DFT-PBEsol run on V, (0001) film, about 11 Å thick finished: average DOS within approximately ±0.2 eV of the Fermi level = 1.538 states/eV per atom
hybrid DFT (HSE06) run on Ga2PdSc3, thin film exposing the (101) face, parent-cubic {310} orientation, thickness of about 9 Å, with replacement of the outermost gallium by lead finished: average DOS within approximately ±0.2 eV of the Fermi level = 0.491 states/eV per atom